Simulation summary

Task: estimate the DFT-r2SCAN result for Ca2TiNbO6 (R3).
Answer: volume 13 Å3/atom